Simulation summary

Re8OsSiAs20 (C2/m) was studied in r²SCAN+rVV10, where its magnetic moment per atom equals 0.0 μB/atom.